First-principles data

r2SCAN gives a defect pair of an Au substitutional and a Ge substitutional in elemental silicon (Si) (net spin 3 μB at charge 0 and 2 μB at charge -1, in a metastable form at charge -1) (remark: the spin is unsure; the pair isn't bound at some charges; this method missed its lab check) a transition level above valence band (0/-1) of 0.57 eV and a transition level below conduction band (0/-1) of 0.21 eV. r2SCAN gives a defect pair of an O-on-C substitution and an interstitial H atom in 4H-carborundum (on the quasi-cubic site of C, net spin 0 μB at charge +1 and 1 μB at charge 0, in a metastable form at charge +1) (remark: this method missed its lab check) a transition level above valence band (+1/0) of 2.45 eV and a transition level below conduction band (+1/0) of 0.16 eV. r2SCAN predicts that amorphous LaAlO3 with one added Ti atom (mean over cells' lowest sites) (remark: not checked against measurements; a learned potential made the glass; charge or spin leaves the guest in some cells) has a transition level above valence band (+2/+1) of 3.50 eV. DD-RSH-CAM predicts that a Ni-on-Zr substitution in tetragonal zirconium oxide (ZrO2) [P4_2/nmc] (remark: less sure for a partly filled d or f shell; this method missed its lab check) has a transition level above valence band (+1/-2) of 2.22 eV and a transition level below conduction band (+1/-2) of 4.42 eV. HSE06 gives Mn on Y's site in cubic Y2O3 [Ia-3] (on the Y site with 6 O neighbours at a mean 2.28 Å, net spin 4 μB at charge 0 and 5 μB at charge -1) a transition level above valence band (0/-1) of 2.70 eV and a transition level below conduction band (0/-1) of 2.96 eV. HSEsol gives Li on Ga's site next to interstitial H in wurtzite GaN [P63mc] (in its lowest form at each charge) (remark: not checked against measurements) a transition level above valence band (+1/0) of 0.06 eV, a pressure coefficient of the transition level's height above the valence band (+1/0) of -7 meV/GPa and a pressure coefficient of the transition level's depth below the conduction band (+1/0) of 44 meV/GPa. G₀W₀@r²SCAN + r²SCAN relaxation energies predicts that a Pd-on-Sc substitution in monoclinic ScAl7N8 [Cm] (an ordered alloy) (remark: less sure for a partly filled d or f shell; an unsure finite-size correction; the host's gap may be too narrow; not converged with the cell's size; not checked against measurements) has a transition level above valence band (-2/-3) of 4.74 eV. DD-RSH-CAM gives an Al-on-Sn substitution in rutile stannic oxide [P4_2/mnm] (remark: not converged with the cell's size; the carriers may be the host's own; a charge may not be stable; the host's gap may be too wide; this method missed its lab check) a transition level above valence band (+3/0) of 1.68 eV and a transition level below conduction band (+3/0) of 2.46 eV.